{"formula": "free-standing (100) slab of cubic (Fm-3m) HfO₂ with 6 cation layers", "case": "H₂O adsorbed on both faces, 2 per 25 Å² on each", "xc": "r²SCAN on r²SCAN+rVV10 geometries", "remark": "not checked against measurements; the film left that phase as it relaxed, and what it became depends on the search", "surface excess energy per unit area relative to the parent crystal and gaseous H₂O at 0 K, averaged over both sides [J/m2]": -0.646, "relative energy (references: bulk monoclinic P21/c and free H₂O, 0 K) [meV per cation]": 62.5}